First-principles data

| formula | case | method | remark | atomic moment of manganese by Hirshfeld analysis [μ_B] | net magnetic moment (spin) [μ_B] |
|---|---|---|---|---|---|
| Mn adatom on freestanding pristine 1H-WSe2 monolayer, biaxially stretched by 2% | relaxed adsorption geometry | r2SCAN+rVV10 | the spin state depends on the k-mesh | 5.38 | 5 |